Calculated properties

## orthorhombic KScHf$_2$O$_6$ in Amm2
PW91 results
remark: doubtful
mean electron effective mass: 2.05 electron masses

## cubic CSi$_5$N$_8$ in F$\bar{4}$3m
GFN1-xTB (tight binding) results
mean electron effective mass: 0.57 electron masses

## Mg3CdO4 in Pm-3m
PET-OMat-S (machine-learned potential) results
volume: 11.0 Å³ per atom

## TiTa2W3 in P2/m, +2.4% biaxial strain in the (100) plane, other dimensions held
LAK results
density of states within about 0.2 eV of the Fermi level: 0.855 states/eV per atom